{"compound": "glassy SbSe (atomic ratio Sb:Se = 27:73)", "method": "r2SCAN", "static dielectric constant": 15.803}
{"compound": "BaMgP", "space_group": "P4/nmm", "method": "r²SCAN+rVV10", "net magnetic moment [μB/atom]": 0.0}
{"compound": "PmSm₄N₅", "space_group": "I4", "method": "r2SCAN", "energy above hull [meV/atom]": 0.0}
{"compound": "Sc2Co", "space_group": "I4/mmm", "method": "r²SCAN+SOC", "magnetic anisotropy constant [MJ/m³]": -0.14, "magnetic anisotropy energy [meV per magnetic atom]": -0.049}
{"compound": "WO(P2O7)", "space_group": "C2/m", "method": "r²SCAN+rVV10", "rms displacement along one axis at 0 K (W) [Å]": 0.028, "rms displacement along one axis at 0 K (P) [Å]": 0.039, "rms displacement along one axis at 0 K (O) [Å]": 0.060}
{"compound": "La3(BO3)S3", "space_group": "P-1", "method": "r²SCAN+SOC", "undoped Seebeck coefficient (best conducting, 900 K) [μV/K]": -597, "undoped Seebeck coefficient (second, 900 K) [μV/K]": -998, "undoped Seebeck coefficient (third, 900 K) [μV/K]": 1145}
{"compound": "Nb₆MoCo", "space_group": "I4/mmm", "method": "r²SCAN+SOC", "magnetic anisotropy constant [MJ/m³]": -0.053, "magnetic anisotropy energy [meV per magnetic atom]": -0.045}
{"compound": "RhIrPt₁₄", "space_group": "Amm2", "system": "Ir-193 Mossbauer data", "method": "r2SCAN", "quadrupole splitting (Ir) [mm/s]": 0.34, "field gradient Vzz (Ir) [×10²¹ V/m²]": 2.14, "field gradient's asymmetry (Ir)": 0.44}
{"compound": "Y₃GeN", "space_group": "Cmcm", "method": "r2SCAN", "quadrupole coupling size (N) [MHz]": 0.388, "highest NQR line (N) [MHz]": 0.375}
{"compound": "CZTS (Cu₂ZnSnS₄)", "space_group": "P4̄2c", "method": "HSE06+SOC", "undoped conductivity over relaxation time (600 K) [×10¹⁸ per Ω m s]": 1.9e-05}
{"compound": "ErPt₃/CdZnTe₂(110)", "method": "r2SCAN", "interface energy [J/m²]": 0.50}
{"compound": "InSbSe", "space_group": "Cm", "method": "r²SCAN+rVV10 and r²SCAN", "hole polaron mass [m_e]": 0.56}